First-principles data

We ran optB88-vdW on the neutral Sr vacancy (site 1 of 2) in Sr3TaGa2O9 in #164 (30-atom cell, from the pure elements) (remark: doubtful: it includes the strain energy of another functional's geometry) and found that its formation energy is 9.46 eV.